At the r²SCAN+rVV10 level, MoCl5 adsorbate on a clean bixbyite In2O3(111) slab (coverage 0.56 per nm², reacted: split into MoOCl3 (with O from the surface, on In and O) and 2 × Cl (on In), 2 Mo-Cl bonds opened) (remark: not checked against measurements; other products may be lower) shows an E_ads for reactive adsorption from the gas phase (negative if exothermic) of -5.82 eV.

At the LAK on r²SCAN geometries level, an O atom (bonded to 2 Ga and 1 Zn; 3.68 Å from the defect) at interstitial H (charge -1; as a hydroxyl; nearest metals Zn at 2.3 Å, Zn at 2.4 Å, Ga at 2.6 Å, Zn at 2.9 Å and Ga at 2.9 Å) in amorphous Ga-Zn mixed oxide with a molar Ga-to-Zn ratio of 1:1 (remark: such values missed their lab check; a learned potential made the glass; metals trap two of the electrons; includes a lasting rearrangement of the glass) shows a ¹⁷O quadrupole coupling constant (C_Q) of 5.13 MHz.

According to r²SCAN+rVV10, the band of the bend of CH bonded to two C (the 3rd highest in wavenumber of 8 such; 2 modes per cell) at the reacting site after the step aniline → NHPh* + H* (aniline dissociates at a bond to H) on bare Cu(111) (0.9 nm² cell) (remark: not checked against measurements; the product may have lower forms) has a per-cell infrared absorption intensity for light polarized normal to the surface of 0.9 km/mol.

According to PBEsol on HSE06 geometries, a defect pair of Hf substituting for Si and a Si antisite on the N site (Hf_Si–Si_N) in beta-Si3N4 in P63/m (charge 0, spin 1/2, on the N site with 3 Si at a mean 1.74 Å, about C1 symmetry, nucleus: Si with 3 N at 1.74 to 1.76 Å and 1 Si at 2.35 Å, 2.35 Å from the atom with the most spin) (remark: the isotropic part lacks core polarization) has a ²⁹Si a_iso of 13.8 MHz and a ²⁹Si dipolar hyperfine coupling T (A∥ = a_iso + 2T) of 1.34 MHz.

At the harmonic transition-state theory on r²SCAN+rVV10//rev-vdW-DF2 level, the reaction AlCl3* → AlCl2* + Cl* on Al/Rh-terminated RhAl(110) precovered with 15.8 Rh per nm² (1.01 nm² cell) (remark: the same calculation in rev-vdW-DF2 missed its lab check on clean surfaces' barriers; an adsorbed state may be short-lived; may be too fast, as any rise to the separated fragments isn't counted) shows a log10(k_1/s⁻¹), forward step, T = 200 °C of 11.3, a log10(k_1/s⁻¹), forward step, T = 300 °C of 11.6 and a log10(k_1/s⁻¹), forward step, T = 400 °C of 11.7.

At the optB88-vdW//rev-vdW-DF2 level, the gas–solid reaction Mo(PF3)6(g) + O2(g) -> Mo(s) + 2 POF3(g) + 4 PF3(g) (remark: this method missed its lab check, putting depositions too far uphill) shows an electronic reaction energy ΔE_r of -2.37 eV, a Gibbs reaction energy at 200 °C, all gases at 1 bar each of -5.79 eV, a Gibbs reaction energy at 300 °C, all gases at 1 bar each of -6.44 eV and a Gibbs reaction energy at 400 °C, all gases at 1 bar each of -7.08 eV.

According to RPBE on r²SCAN geometries, Mo migration by the vacancy mechanism in NbAl3 in I4/mmm (starting from Mo on Al's site and a vacancy of Al, whose lowest pair has Mo moved to Nb's site) (remark: not checked against measurements; the host rearranges differently round the pair and the lone vacancy) has a solute–vacancy binding energy (positive = attractive) of 0.90 eV.

According to HSE06, Sc substituting for Hf (Sc_Hf) in o-HfO2 in Pca21 (charge 0, spin 1/2, about C1 symmetry, nucleus: Sc with 7 O at 2.11 to 2.31 Å, part of the defect, 2.16 Å from the atom with the most spin) (remark: not checked against measurements; a lower, rearranged state exists; the electron may be partly the host's own) has an e²qQ/h of ⁴⁵Sc of 9.69 MHz and an asymmetry parameter η of 0.72.